Compound; Symmetry; Method; Formation energy from the elements [eV/atom]
Ta3MgO8; Immm; r²SCAN; -3.0